Simulation summary

We ran HSE06 on B1 TaC (+1.5% shear, axes [001] and [110]) and found that its near-Fermi-level density of states (DOS, window half-width ≈ 0.2 eV) is 0.257 states/eV per atom, its avg. Fermi velocity v_F is 11.63 10⁵ m/s, its strain energy per atom is 1.593 meV/atom and its shear stress σ_s is 3.163 GPa.
When tetragonal Pt2AgAu5 in I4/mmm, no. 139 (uniaxial strain ∥ [110]: -2%) is calculated with PBEsol, the near-Fermi-level density of states (DOS, window half-width ≈ 0.2 eV) is 0.434 states/eV per atom, the strain energy per atom is 0.760 meV/atom and the axial stress under uniaxial loading (tensile positive) is -0.826 GPa.
When tetragonal TaRuRhAl in I-4m2, no. 119 is calculated with r2SCAN, the near-Fermi-level density of states (DOS, window half-width ≈ 0.2 eV) is 0.297 states/eV per atom, the avg. Fermi velocity v_F is 5.934 10⁵ m/s, the directionally averaged bare plasma frequency is 4.405 eV, the Drude ħω_p (ab-plane component) is 1.283 eV, the c-axis unscreened plasma energy is 7.411 eV and the product of resistivity and electron mean free path, averaged over directions is 15.89 10⁻¹⁶ Ω m².
When hexagonal ZrPd2Ga in P63/mmc, no. 194 is calculated with r2SCAN, the near-Fermi-level density of states (DOS, window half-width ≈ 0.2 eV) is 0.575 states/eV per atom.
We ran HSE06 on CaNiCu2 in R3m and found that its near-Fermi-level density of states (DOS, window half-width ≈ 0.2 eV) is 0.336 states/eV per atom, its avg. Fermi velocity v_F is 7.466 10⁵ m/s, its G_VRH is 27.00 GPa, its Young's modulus (Voigt–Reuss–Hill average) is 70.69 GPa, its c11 is 145.8 GPa and its c12 is 58.36 GPa.
We ran GAM on orthorhombic TaGeSi in Fdd2, no. 43 (remark: doubtful: it relaxed to a cell whose proportions differ from the given one's by over 8%) and found that its near-Fermi-level density of states (DOS, window half-width ≈ 0.2 eV) is 0.338 states/eV per atom.
When C54 TiGe2 (-1% isotropic strain within the (001) plane) is calculated with r²SCAN+SOC, the near-Fermi-level density of states (DOS, window half-width ≈ 0.2 eV) is 0.338 states/eV per atom, the strain energy per atom is 2.268 meV/atom and the average in-plane stress (tensile positive) is -2.313 GPa.
We ran SCAN+rVV10 on orthorhombic Ta2CoP in Amm2, no. 38 and found that its near-Fermi-level density of states (DOS, window half-width ≈ 0.2 eV) is 0.852 states/eV per atom and its avg. Fermi velocity v_F is 2.989 10⁵ m/s.
When V2TiSiC4 in P3m1 (on the lattice of Ta2TiSiC4) is calculated with r2SCAN, the near-Fermi-level density of states (DOS, window half-width ≈ 0.2 eV) is 0.538 states/eV per atom.
When rhombohedral SrNiCuSi in R3m, no. 160 is calculated with rVV10, the near-Fermi-level density of states (DOS, window half-width ≈ 0.2 eV) is 0.487 states/eV per atom and the avg. Fermi velocity v_F is 5.418 10⁵ m/s.
When orthorhombic ZrPd3Au2 in Cmmm, no. 65 is calculated with OFR2, the near-Fermi-level density of states (DOS, window half-width ≈ 0.2 eV) is 0.352 states/eV per atom.
We ran HSEsol on monoclinic ordered Ga0.25In0.75As in P2/m, no. 10 (under 6 GPa pressure) and found that its near-Fermi-level density of states (DOS, window half-width ≈ 0.2 eV) is 0.257 states/eV per atom.
When ε1-Cu3Ge in Pmmn is calculated with PBEsol+D3(BJ), the near-Fermi-level density of states (DOS, window half-width ≈ 0.2 eV) is 0.268 states/eV per atom.
When MoNiSn in P63/mmc (on the lattice of NbNiSn) is calculated with r²SCAN-L, the near-Fermi-level density of states (DOS, window half-width ≈ 0.2 eV) is 0.681 states/eV per atom, the electron spin polarization in an energy window around E_F is 5.46 % and the maximum site-projected spin moment is 0.985 μ_B.
We ran PBEsol on rhombohedral Y2InP in R-3m, no. 166 (remark: doubtful: the average over energy may be far from the value at the Fermi level itself, and can even change the other way) and found that its near-Fermi-level density of states (DOS, window half-width ≈ 0.2 eV) is 0.507 states/eV per atom.
When monoclinic CoNiAl2 in Cm, no. 8 (at the lattice parameters of PtNiAl2) is calculated with rev-vdW-DF2, the near-Fermi-level density of states (DOS, window half-width ≈ 0.2 eV) is 0.754 states/eV per atom, the avg. Fermi velocity v_F is 2.780 10⁵ m/s, the electron spin polarization in an energy window around E_F is -19.22 % and the maximum site-projected spin moment is 0.425 μ_B.